r2SCAN+rVV10 gives initially bare Cu(111), after adsorbing 18.2 Br per nm² (0.66 nm² cell) (remark: a rebuilt layer, which a real surface needn't reach; from a provisional projection) a mean Br-Cu ICOHP (added Br bonded to 3 Cu) of -1.24 eV and a mean Br-Cu bond order ICOBI (added Br bonded to 3 Cu) of 0.18.

RPBE//r2SCAN+rVV10 gives the reaction Zn (adatom) + Ga (top layer) → Zn (top layer) + Ga (adatom) (an adatom's exchange into the top layer) on clean (110) surface of GaP (periodic surface cell, 1.25 nm²) (remark: not checked against measurements) an activation barrier of 1.30 eV and a reverse barrier (from an intermediate) of 1.35 eV.

r2SCAN on r2SCAN+rVV10 geometries predicts that the reaction Si-CH3 + CH3OH → Si-OCH3 + CH4 of one molecule with one Si-CH3 bond in non-crystalline SiCN hydrogenated to 39 at.% H (cell formula Si₃₆N₂₂C₂₈H₅₄) (lowest-lying among such bonds considered) (remark: the same calculation in r2SCAN+rVV10 missed its lab check on reaction energies; the glass is a bond-switching model) has a reaction energy (from the free gas and the empty glass, with the by-product removed to the gas, negative if favourable) of -1.47 eV.

RPBE//rev-vdW-DF2 predicts that Al(CH₃)₂Cl* → Al(CH₃)Cl* + CH₃* on Mo(111) (remark: this method puts whole depositions too far uphill) has a reaction energy (each species adsorbed separately) of 0.10 eV.

r2SCAN with HSE06 band edges gives phosphorus on the tantalum site (PTa) in B-ditantalum pentoxide (C2/c) (remark: a further charge may be stable) a highest stable charge of 0.00 e and a lowest stable charge of -2 e.

ωB97M-V//ωB97X-D3(BJ) gives the gas-phase dissociative electron attachment e⁻ + TiCp(NH2)2 → Ti(NH2)2⁻ + Cp (remark: not checked against measurements) a thermochemical threshold energy at 0 K of 3.79 eV.

ωB97M-V//ωB97X-D3(BJ) predicts that gaseous NbS2 (name: niobium disulfide) has a Nb 4d share of the extra electron's orbital in the relaxed anion of 77 %, a S 3p share of the extra electron's orbital in the relaxed anion of 16 %, a share of the extra electron's orbital in the relaxed anion that lies outside the free atoms' occupied shells of 8 % and a root-mean-square radius of the extra electron's orbital in the relaxed anion of 1.6 Å.

ωB97M-V//ωB97X-D3(BJ) predicts that the gas-phase ion-pair formation e⁻ + Al(NEt2)2 → Al(NEt2)⁺ + NEt2⁻ + e⁻ (remark: not checked against measurements) has a thermochemical threshold energy at 0 K of 8.78 eV.

scalar-relativistic r2SCAN predicts that a two-atom system of uncharged Kr and Tl in free space (lowest state found, positive when the dipole vector (− to +) points toward Tl) has a dipole moment (0.35 Å apart) of -3.02 D, a dipole moment (0.4 Å apart) of -1.62 D, a dipole moment (0.45 Å apart) of 1.16 D, a dipole moment (0.5 Å apart) of 0.87 D, a dipole moment (0.6 Å apart) of -2.17 D and a dipole moment (0.7 Å apart) of -3.74 D.

HSE06 on r2SCAN geometries predicts that an O atom (bonded to 1 In and 2 Ga; 2.97 Å from the defect) at interstitial H (charge -1; as H on metal; nearest metals In at 1.9 Å, In at 2.0 Å, Ga at 2.6 Å, In at 2.9 Å and Ga at 3.4 Å) in amorphous InGaO_x (In/Ga = 1/1) (remark: such values missed their lab check; a learned potential made the glass; usually not the lowest form at this charge; includes a lasting rearrangement of the glass) has a quadrupole coupling C_Q of ¹⁷O of -4.34 MHz.

transition-state theory on rev-vdW-DF2//r2SCAN+rVV10 predicts that the reaction HfCp(NMe2)3 → C11H22HfN3* + H* (by C-H scission; HfCp(NMe2)3 = (cyclopentadienyl)tris(dimethylamido)hafnium) at a full inhibitor layer of iodoethane (bound by EtI → C2H4* + I* + ½ H2; 2.7 per nm²), less one molecule per cell, on clean (110) surface of tungsten (1.48 nm² periodic slab, gas held at 10 Pa) (remark: not checked against measurements; an unconfirmed saddle; the inhibitors move aside, over an unknown barrier; the reference layer relaxed to a lower form; with estimated vibrations) has a Arrhenius activation energy of the reaction from the adsorbed state (250 °C) of 0.68 eV, a log10 of the rate constant of the reaction from the adsorbed state in s⁻¹ (250 °C) of 6.5, a log10 of the reverse rate constant in s⁻¹ (250 °C) of 1.1 and a log10 of the reaction probability per collision (250 °C) of -6.1.

HSE06 gives LiNi₂Si (Fm3̄m) (DFT-r2SCAN optimised crystal structure) a mean Fermi velocity of 8.16 ×10⁵ m/s.

HSE06-D3(BJ)//r2SCAN+rVV10 predicts that the etch step CH3F(g) → CH3 (on 1 O) + F (on 1 Ti) (CH3F breaking its C-F bond) on bare rutile TiO2(110) (1.15 nm² cell) (remark: not checked against measurements; sensitive to the slab's thickness) has an activation barrier (from the adsorbed state) of 1.98 eV, a transition-state energy (relative to the separated reactants) of 1.31 eV and a reverse barrier of 3.11 eV.

HSE06 predicts that a Si dangling bond with two Si back bonds and one O back bond near the Si(001)/SiO₂ interface after H addition (distance from interface 1 into the Si: 1.3 Å) (remark: one site in one model; a lower structure may be missing; this method missed its lab check) has a passivation reaction energy (negative if exothermic) exchanging atoms with H2 molecules (Fermi level at mid-gap of Si) of -1.36 eV.

ωB97M-V//ωB97X-D3(BJ) gives the gas-phase dissociative electron attachment e⁻ + BCl2(acac) → BCl2 + acac⁻ (acac: acetylacetonato) (remark: not checked against measurements) a thermochemical threshold energy at 0 K of 3.12 eV.

scalar-relativistic Hartree-Fock predicts that a two-atom system of uncharged Lu and Hf in free space (lowest state found, E(AB) − E(A) − E(B)) (remark: not checked against measurements; lacks spin-orbit coupling, which matters here) has an interaction energy (1.1 Å apart) of 161.0 eV, an interaction energy (1.2 Å apart) of 102.6 eV, an interaction energy (1.3 Å apart) of 67.03 eV, an interaction energy (1.4 Å apart) of 44.28 eV, an interaction energy (1.5 Å apart) of 29.43 eV and an interaction energy (1.6 Å apart) of 19.76 eV.